Co2CrIn (Fm-3m); r2SCAN; magnetic moment 0.00 Bohr magnetons per atom; vs experiment: saturation moment per atom 0.295 μB (at 4.2 or 5 K)